P substituting for Al at the Σ3 (112)[1-10] symmetric tilt grain boundary in L12 Al3Sc (0.61 at/nm² of solute) was studied in RPBE (remark: not checked against measurements), where its E_seg (best site, relative to the matching site in bulk Al₃Sc, negative if bound) equals -1.04 eV.